DFT results

According to BEEF-vdW, Mg2RhAl2In (No. 12) (remark: doubtful: the cell and its end members may not have kept one structure) has a formation energy referenced to the R-3m phases of Mg2RhAl3 and Mg2RhIn3 of 33.99 meV per atom. According to r2SCAN, Mg2RhAlIn2 (No. 12) (remark: doubtful: the cell and its end members may not have kept one structure) has a formation energy referenced to the R-3m phases of Mg2RhAl3 and Mg2RhIn3 of 21.90 meV per atom.